DFT results

At the r²SCAN level, MnNi6Ir [P4/mmm] shows a mean Bader charge (Mn) of 0.69 e, a mean Bader charge (Ni) of -0.03 e and a mean Bader charge (Ir) of -0.54 e.
At the r²SCAN level, Ta4FeAl [P4/mcc] shows a states at the Fermi level of 0.67 per eV per atom.